Simulation summary

[RPBE-D3//r2SCAN+rVV10] H2O2 adsorbed on Si(100)-(2×1), with one Cl on each dimer atom, coverage 0.85 per nm², intact (remark: not checked against measurements; at best metastable, as a reacted form is lower in r2SCAN+rVV10): adsorption energy E_ads (negative = exothermic) = 0.08 eV
[rev-vdW-DF2//r2SCAN+rVV10] bixbyite-structure Y2O3(111) fluorinated to 3.1 F per nm², ligand transfer F* + SiCl2(CH3)2 → Cl* + SiFCl(CH3)2, which hands Cl to a top Y atom (originally bonded to 3 O and 3 F), lateral cell area of 1.94 nm² (remark: not checked against measurements): adsorption energy before reaction (negative if bound) = -0.68 eV, energy of the separated products relative to the separated reactants = -0.39 eV, final-state energy before desorption, relative to the separated reactants = -1.11 eV, energy change on desorption of the gaseous product = 0.72 eV